First-principles data

At the BEEF-vdW level, σ-Ni2P2O7 (space group P21/c) (remark: not the ground state; doubtful: it includes the strain energy of another functional's geometry) shows a formation energy per atom of -1.7 eV per atom.
At the PET-OMat-S (machine-learned potential) level, tetragonal MgNb2Ir2 (space group P4/mbm) shows a volume per atom of 18 Å³ per atom.
According to r2SCAN, the (100) surface plane of tetragonal BaPd2SnSb (space group P4/nmm) (4.7 Å film) has a surface formation energy of 0.7 J m-2.
According to PET-OMAD-S (machine-learned potential), the (110) surface plane of tetragonal Mg4Pt5Al (space group P4/mmm) (8.3 Å film) has a surface formation energy of 1.5 J m-2.
At the r2SCAN+rVV10 level, an atomically thin sheet of triclinic Sn2S3Se (space group P-1) (2 layers) (remark: doubtful) shows a directionally averaged hole effective mass (harmonic mean) of 0.480 m0.
According to r2SCAN, InGaB2N4 (space group I-42m) has a unit-cell parameter a of 4.084 Å and a c-axis lattice parameter of 8.823 Å.
According to BEEF-vdW, the (001) surface of Co2PtNi8 (space group C2/m) (5.4 Å film) has a vacuum work function of 4.5 eV.
At the r2SCAN level, the (001) surface of Pt2Ni (space group I41/amd) (17.1 Å film) shows a D(E) averaged from about 0.2 eV below to about 0.2 eV above EF of 1.096 states/eV per atom, a near-EF spin polarization of -57.87 % and a highest spin moment of any atom of 1.055 μ_B.
According to r2SCAN, monoclinic Sc2Al3InTe8 (space group C2/m) has a calculated bandgap energy of 0.0 eV.
At the PBEsol level, the neutral platinum vacancy in orthorhombic Fe4PtPd3 (space group Cmmm) (32-atom cell) shows an avg. 1NN radial relaxation around the defect (+ outward, − inward) of -0.041 Å and a largest displacement of a host atom of 0.078 Å.
According to HISS, the (10-10) surface of Y6GaAs2 (space group P-62m) (20.3 Å film) (remark: doubtful: it includes the strain energy of another functional's geometry) has a surface formation energy of 0.6 J m-2.
At the HSE06 level, the (11-20) surface plane of hexagonal Mg4Pt2InAl (space group P-6m2) (4.5 Å film) shows a D(E) averaged from about 0.2 eV below to about 0.2 eV above EF of 0.546 states/eV per atom.
At the MACE-MPA-0+D3(BJ) (machine-learned potential) level, the (110) surface plane of orthorhombic MgCdTe2 (space group Pmc2_1) (4.0 Å film) shows a surface formation energy of 0.3 J m-2.
At the PBEsol level, a neutral silicon antisite on the iron site (14-fold site) in trigonal Fe6BSi2 (space group P31m) (27-atom cell, from the pure elements) shows a formation enthalpy of 0.4 eV.
According to r2SCAN, the (110) surface plane of cubic ZrRuRhGa (space group F-43m) (6.6 Å film) has a surface formation energy of 2.1 J m-2.
At the SOGGA level, an atomically thin sheet of monoclinic In4Ga2Te3Se3 (space group Cm) (2 layers) (remark: doubtful) shows an EA of 4.2 eV.